First-principles data

Crystal	Symmetry	Method	Crystal density [g/cm^3]	E_compound − E_competing phases [meV atom⁻¹]	Crystal binding energy relative to isolated atoms [eV/atom]
Ti₃Sr₂O₈	C2/m, no. 12	r²SCAN	4.29	46	6.47